Computed values

Calculations on the (010) surface of Cs2AgNbS4 (Fddd) (14.1 Å film) with HSE06 yield a mean nearest-neighbour distance of 2.615 Å, a slab thickness between the outermost nuclei of 12.89 Å and a shortest nearest-neighbor distance of 2.264 Å. Calculations on the Ti$_6$Sn$_2$O(111) surface (Fm-3m) (slab thickness = 14.3 Å) with BEEF-vdW (remark: doubtful: it includes the strain energy of another functional's geometry) yield a surface energy per unit area of 1.64 J/m2. With MGGAC, we obtain for the MgCdSSe(100) surface (Pmn2$_1$) (slab thickness = 10.4 Å) an IP of 6.62 eV. Calculations on neutral interstitial O in L12 PtCu$_3$ (32-atom simulation cell) with r2SCAN yield a greatest distance moved by any host atom of 0.177 Å. Calculations on Zr substituting for Ti (6-fold site) in Ti10CuSb5 (C2) (1 in 20) with PBEsol yield a N(E) within ~0.4 eV of E$_F$ of 0.953 states/eV per atom. With r²SCAN+rVV10, we obtain for Mg$_3$MnN$_3$ (Cmcm) a maximum local spin moment of 1.712 μB. Calculations on the Ca$_2$MgAsSb(100) surface (Cmc2$_1$) (slab thickness = 8.8 Å) with r2SCAN yield an electron affinity of 2.81 eV. Calculations on CoPt$_2$Ge$_4$ (C2/m) with r2SCAN yield a shortest nearest-neighbor distance of 2.387 Å. Calculations on In3GaAs2Sb2 (Amm2) with GAM yield an E$_{form}$ of -0.09 eV per atom. Calculations on the Sb$_2$Se$_3$(010) surface (P2$_1$/m) (slab thickness = 4.0 Å) with HSE06 yield a surface energy per unit area of 0.05 J/m2. Calculations on IrCo$_2$Ni$_2$Al$_5$ (P4mm) with PET-OMat-S (machine-learned potential) yield a VRH shear modulus G of 84.98 GPa, an aggregate Young's modulus Y (VRH) of 219.3 GPa, a single-crystal elastic constant C11 of 243.8 GPa, a single-crystal elastic constant C12 of 136.6 GPa, a single-crystal elastic constant C13 of 144.2 GPa and a single-crystal elastic constant C33 of 230.3 GPa. Experimentally, Fe5Si3 (D8_8 (Mn5Si3 type), P63/mcm) has an ordered moment of 1.55 μB (for Fe, 0 K, 6g site). Calculations on Fe$_5$Si$_3$ (I4/mcm) with HSE06 yield a N(E) within ~0.4 eV of E$_F$ of 0.231 states/eV per atom, a spin polarization around the Fermi energy of -22.02 % and a maximum local spin moment of 2.346 μB.